- GaIn₃S₂Se₂ (Cm), at a pressure of 1.5 GPa: HSE06+D3(BJ) (remark: without LO-TO splitting) ω_max(Γ) 308 1/cm
- ZrTa3Al2 (Fmm2): PET-OMat-S (machine-learned potential) (remark: without LO-TO splitting) ω_max(Γ) 426 1/cm
- Cd₂Se₃TeZn₂ (Pm): DFT (PBEsol) (remark: without LO-TO splitting) ω_max(Γ) 209 1/cm
- PtCu2Al (F-43m): EAM (force field) (remark: without LO-TO splitting) ω_max(Γ) 287 1/cm
- AgInMn₂Te₄ (I-42m), +1.5% (001) biaxial strain: r2SCAN meta-GGA (remark: without LO-TO splitting) ω_max(Γ) 186 1/cm
- Zn2SnTe2Se2 (P2), at 6 GPa: DFT (PBEsol) (remark: without LO-TO splitting) ω_max(Γ) 238 1/cm
- Al₄GeNi (P4/mmm): DFT-LDA (remark: without LO-TO splitting) ω_max(Γ) 364 1/cm
- AuLaS₃Sr (Cmcm), in the unit cell of SrYAuS₃: HSE06 hybrid DFT (remark: without LO-TO splitting) ω_max(Γ) 305 1/cm